| compound | method | energy from the start [eV] |
|---|---|---|
| Si: silicon with 2 Cu and 1 H added, in charge state −1, structure 1338ae | PBEsol | 0.34 |